DFT results

| compound | space group | system | functional | remark | result |
|---|---|---|---|---|---|
| Ge2SbS3 | P21/m | sheet, 2 layers | r2SCAN+rVV10 | - | average DOS within approximately ±0.2 eV of the Fermi level 0.153 states/eV per atom |
| Co$_{3}$PdNi$_{2}$ | P4/mmm, tetragonal | (101) face, d$_{slab}$ = 4.9 Å | HISS | - | average DOS within approximately ±0.2 eV of the Fermi level 0.231 states/eV per atom; DOS spin polarization near E$_{F}$ -1.65 %; maximum site-projected spin moment 2.386 μ_B |
| FeCo5Ni12 | Cmmm | (100) surface, 10.4 Å film | GGA-PBEsol | - | average DOS within approximately ±0.2 eV of the Fermi level 1.135 states/eV per atom; DOS spin polarization near E$_{F}$ -76.02 %; maximum site-projected spin moment 2.615 μ_B |
| Au2Cu3In | P-62m | (10-10) surface, 17.0 Å film | HSE03 | doubtful: the cells may differ in a second way, such as a distortion that only some of them made, so their differences needn't come from the stated change | average DOS within approximately ±0.2 eV of the Fermi level 0.249 states/eV per atom |
| Y$_{2}$FeC$_{2}$ | C2/m, monoclinic | (001) face, d$_{slab}$ = 11.3 Å | r2SCAN meta-GGA | - | average DOS within approximately ±0.2 eV of the Fermi level 0.492 states/eV per atom; maximum site-projected spin moment 1.531 μ_B |
| MoRuAl | I4mm | (110) surface, 6.2 Å film | HSE12s | - | average DOS within approximately ±0.2 eV of the Fermi level 0.525 states/eV per atom |
| RhAuSn2 | P-3m1 | - | GGA-PBEsol | - | average DOS within approximately ±0.2 eV of the Fermi level 0.432 states/eV per atom; Fermi-surface average of v$_{F}$ 8.304 10⁵ m/s; Hill shear modulus 38.40 GPa; Hill-averaged Young's modulus 104.3 GPa; C11 155.5 GPa; C12 113.3 GPa |
| TaV$_{2}$Fe$_{3}$ | P4/mmm, tetragonal | - | r2SCAN+rVV10 | - | average DOS within approximately ±0.2 eV of the Fermi level 0.556 states/eV per atom |
| WCr | P4/nmm, tetragonal | (001) face, d$_{slab}$ = 18.0 Å | HSE12s | - | average DOS within approximately ±0.2 eV of the Fermi level 0.624 states/eV per atom |
| Rh$_{2}$ZnGe | Fm$\bar{3}$m, cubic | (110) face, d$_{slab}$ = 6.3 Å | HSE06 hybrid DFT | - | average DOS within approximately ±0.2 eV of the Fermi level 0.354 states/eV per atom |
| PdAg$_{4}$Sn | C2/m, monoclinic | - | HSE06 hybrid DFT | - | average DOS within approximately ±0.2 eV of the Fermi level 0.261 states/eV per atom |
| Zr$_{2}$O | P4$_{2}$/mnm, tetragonal | (001) face, d$_{slab}$ = 4.9 Å | vdW-DF3-opt2 | - | average DOS within approximately ±0.2 eV of the Fermi level 0.757 states/eV per atom |
| Pu | Fddd | (100) surface, 9.6 Å film | HSE06 hybrid DFT | - | average DOS within approximately ±0.2 eV of the Fermi level 0.962 states/eV per atom |
| TaPt2 | I4/mmm | (110) surface, 9.5 Å film | r2SCAN meta-GGA | - | average DOS within approximately ±0.2 eV of the Fermi level 0.508 states/eV per atom |
| SrPdP | P2$_{1}$3, cubic | (001) face, d$_{slab}$ = 9.5 Å | BLYP | - | average DOS within approximately ±0.2 eV of the Fermi level 0.450 states/eV per atom |
| Y4PdCu2Zn | - | (11-20) film, about 7 Å thick ({110} on the underlying cubic axes), with Au for the outermost Cu | DFT-LDA | - | average DOS within approximately ±0.2 eV of the Fermi level 0.847 states/eV per atom |
| IrGa$_{2}$ | P$\bar{6}$2m, hexagonal | - | r2SCAN meta-GGA | - | average DOS within approximately ±0.2 eV of the Fermi level 0.262 states/eV per atom |
| Hf$_{2}$NbCN$_{2}$ | I4mm, tetragonal | (100) face, d$_{slab}$ = 9.5 Å | rev-vdW-DF2 | - | average DOS within approximately ±0.2 eV of the Fermi level 0.456 states/eV per atom |
| CoNiCu$_{6}$ | P3m1, trigonal | (11$\bar{2}$0) face, d$_{slab}$ = 5.0 Å | HSE06 hybrid DFT | - | average DOS within approximately ±0.2 eV of the Fermi level 0.372 states/eV per atom; DOS spin polarization near E$_{F}$ 0.86 %; maximum site-projected spin moment 2.069 μ_B |
| ScTi$_{2}$Sb | Cmcm, orthorhombic | - | r2SCAN meta-GGA | - | average DOS within approximately ±0.2 eV of the Fermi level 0.848 states/eV per atom |
| Co$_{2}$Pt$_{5}$Ni$_{3}$ | C2/m, monoclinic | - | SOGGA | - | average DOS within approximately ±0.2 eV of the Fermi level 1.258 states/eV per atom; DOS spin polarization near E$_{F}$ -56.50 %; maximum site-projected spin moment 1.931 μ_B |
| CoSn$_{4}$ | I4$_{1}$/acd, tetragonal | (001) face, d$_{slab}$ = 17.3 Å | HSE06 hybrid DFT | doubtful | average DOS within approximately ±0.2 eV of the Fermi level 0.394 states/eV per atom |
| TaMn2B4 | Immm | (010) surface, 4.7 Å film | vdW-DF2 | - | average DOS within approximately ±0.2 eV of the Fermi level 0.555 states/eV per atom; DOS spin polarization near E$_{F}$ -7.28 %; maximum site-projected spin moment 2.287 μ_B |
| Sr$_{2}$PdZn | R3m, rhombohedral | - | r2SCAN+SOC | - | average DOS within approximately ±0.2 eV of the Fermi level 0.585 states/eV per atom |
| Ta$_{3}$Mo$_{8}$ | C2/m, monoclinic | (110) face, d$_{slab}$ = 8.3 Å | SG4 | - | average DOS within approximately ±0.2 eV of the Fermi level 0.808 states/eV per atom |
| Zr$_{2}$TiC$_{2}$ | C2/m, monoclinic | (010) face, d$_{slab}$ = 4.7 Å | DFT-LDA | - | average DOS within approximately ±0.2 eV of the Fermi level 0.735 states/eV per atom |
| IrPd$_{2}$Sn$_{4}$ | - | (10-11) film, thickness ≈ 11 Å, indices referred to the ordered cell, Ga substituted for the outermost Sn | GGA-PBEsol | - | average DOS within approximately ±0.2 eV of the Fermi level 0.387 states/eV per atom |
| Hf$_{2}$Ni$_{4}$ZnGa | - | (10-10) film, approx. thickness 10 Å, Pd instead of the outermost Ni | GGA-PBEsol | - | average DOS within approximately ±0.2 eV of the Fermi level 0.526 states/eV per atom |
| YAl | - | (001) film, about 11 Å thick, with Ga for the outermost Al | r2SCAN meta-GGA | - | average DOS within approximately ±0.2 eV of the Fermi level 0.737 states/eV per atom |
| Hf$_{2}$ZrIn$_{3}$ | - | (010) film, approximately 13 Å in thickness, {110}-oriented with respect to the parent tetragonal axes | optB88-vdW | - | average DOS within approximately ±0.2 eV of the Fermi level 0.678 states/eV per atom |
| LaRhGa | P$\bar{6}$2m, hexagonal | (10$\bar{1}$0) face, d$_{slab}$ = 12.3 Å | MS-PBEl | - | average DOS within approximately ±0.2 eV of the Fermi level 0.730 states/eV per atom |
| WPt$_{3}$Ni | - | (010) film, thickness ≈ 14 Å, indices referred to the ordered cell, Au substituted for the outermost Pt | GGA-PBEsol | - | average DOS within approximately ±0.2 eV of the Fermi level 0.828 states/eV per atom |